DFT results

compound; case; functional; remark; result
bare W(110); "surface W atom (bonded to 10 W, and to B of the adsorbate; level with the adsorbate-free surface's top heavy atom) beside the adsorbed product of the step BH3 → BH2* + H*, coverage 0.88 per nm²"; r²SCAN ΔSCF on r²SCAN+rVV10 geometries; "its lab check passed, but had no case like this; the product may have lower forms"; "W 4f7/2 binding energy (referenced to the Fermi level, calibrated to one measured line) 31.22 eV; ΔE_B(W 4f7/2) relative to the substrate line -0.17 eV; initial-state component of the W 4f7/2 binding energy shift with respect to the substrate line -0.02 eV; W 4f7/2 final-state shift vs. the substrate line -0.15 eV"
Ru(0001)-p(2×2)-O (θ = 1/4, hcp sites); "W atom (in F5W; bonded to 5 F, and to O of the surface) of the adsorbed product of the step WF6 → WF5* + F*, coverage 0.99 per nm²"; r²SCAN ΔSCF on r²SCAN+rVV10 geometries; "its lab check passed, but had no case like this; its calibration, in a metal, may not carry over; the product may have lower forms; less sure for a transition metal in a compound"; W 4f7/2 binding energy (referenced to the Fermi level, calibrated to one measured line) 34.56 eV